crystal	space group	theory	remark	result
Al2AsP	I-42d	r2SCANh	-	ΔH<sub>f</sub> -0.71 eV atom⁻¹
rubidium manganese oxide RbMnO<sub>2</sub>	No. 11	r2SCAN+rVV10	-	cell volume per atom 15.2 Å³ per atom
CEu<sub>2</sub>F<sub>2</sub>N<sub>2</sub>	No. 139	r²SCAN	the magnetic order is undecided	largest site-resolved magnetic moment 6.70 μ_B; μ<sub>0M</sub> 1.56 T; spin polarization ratio at the Fermi energy (absolute value) 100 %; energy change from FM to the most stable non-FM ordering 1 meV per magnetic atom
NaSbSe<sub>2</sub>	No. 92	r2SCAN+rVV10	-	cell volume per atom 25.9 Å³ per atom
intermetallic TaNb<sub>2</sub>Os<sub>4</sub>Ir	No. 65	r²SCAN	-	crystallographic density D<sub>x</sub> 17.63 g cm⁻³; cohesive energy of the solid 7.82 eV atom⁻¹; DOS at E<sub>F</sub> 0.39 per eV per atom
chromium titanium oxide CrTiO<sub>3</sub>	No. 2	r2SCAN+U+rVV10	-	cell volume per atom 10.2 Å³ per atom
AgMoO2F4	P1	r2SCAN+U	-	cell volume per atom 14.6 Å³ per atom
silver copper vanadium oxide Ag<sub>3</sub>CuVO<sub>4</sub>	No. 2	r2SCAN+rVV10	-	ΔH<sub>f</sub> -1.10 eV atom⁻¹